## TiTa$_2$W$_2$Mo$_4$ (001) (space group C2/m), 13.4-Å-thick slab
HSE06 results
electronic DOS in a window of about ±0.2 eV centered on the Fermi energy: 0.538 states/eV per atom

## Zr2CrZn (space group P4/mmm), (110) surface, 9.2 Å film
BEEF-vdW results
electronic DOS in a window of about ±0.2 eV centered on the Fermi energy: 1.034 states/eV per atom
spin polarisation of the electronic states near the Fermi level: -37.02 %
largest single-site spin moment (m$_{max}$): 2.704 μB

## Zr$_6$PdSe$_2$ (space group P-62m)
HSE06 results
electronic DOS in a window of about ±0.2 eV centered on the Fermi energy: 0.393 states/eV per atom

## MgTaRu$_2$ (110) (space group Fm-3m), 6.6-Å-thick slab
PBEsol results
electronic DOS in a window of about ±0.2 eV centered on the Fermi energy: 0.761 states/eV per atom